First-principles data

C₁₆H₄F₆P₂O₂ in P1̄ / TASK / computed direct band gap: 2.034 eV
ordered Ba₀.₅Sr₀.₅In in R3m / LDA / mean atomic volume: 35.0 Å³ per atom
YbPt₅ in Cm / PBEsol / lattice parameter a: 9.032 Å / cell length b: 5.252 Å / length of lattice vector c: 5.212 Å / crystal density: 18.84 g/cm3 / mean nearest-neighbour distance: 2.708 Å / lattice angle β of the conventional cell: 125.0 °
ordered Mg₂Zr₀.₅Ti₀.₅O₄ in P1̄ / r²SCAN / formation enthalpy: -3.17 eV/atom
ZnTiH₆ in Fm3̄m / PET-MAD-S 1.6 (machine-learned potential) (remark: without LO-TO splitting) / ω_max(Γ): 1852 cm⁻¹
Mn3CoGa4 in P4/mmm, -1% biaxial strain in the (110) plane / PET-OMat-S (machine-learned potential) / E_strained − E_unstrained: 1.480 meV/atom / ⟨σ∥⟩ (tension positive): -1.765 GPa
Mg2CuScS4 in Amm2 / HSE06 / E − E(I4̄2m ordering): 55.38 meV/atom
MgHg2Zn2Te5 in C2221 / HSE06 / formation enthalpy: -0.55 eV/atom
Y₄AlS₃ in I4/mmm / PBEsol / mean density of states in a window of roughly ±0.2 eV centred on EF: 0.301 states/eV per atom / G_Hill: 50.51 GPa / Hill Young's modulus EH: 126.0 GPa / single-crystal elastic constant C11: 203.3 GPa / single-crystal elastic constant C12: 24.59 GPa / single-crystal elastic constant C13: 20.43 GPa
rock-salt UAs / LDA / single-crystal elastic constant C12: 5.97 GPa / single-crystal elastic constant C44: 13.36 GPa / largest on-site spin moment: 1.560 μB / Poisson's ratio νH in the Hill approximation: 0.317; vs experiment: ordered moment 1.9 μB (NaCl type, for U, type f1 magnetic phase, neutron diffraction)
C₉H₃BCl₄F₂N₂ in P1̄, pressurized to 3 GPa / HSE06+D3(BJ) / computed direct band gap: 2.080 eV / directionally averaged hole effective mass (harmonic mean): 2.006 m_0
TaRuCoGa in F-43m, +2% biaxial strain in the (111) plane, other dimensions held / LDA (VWN) / mean density of states in a window of roughly ±0.2 eV centred on EF: 0.678 states/eV per atom / ⟨vF⟩: 2.505 10⁵ m/s / near-EF spin polarization: 29.96 % / largest on-site spin moment: 0.672 μB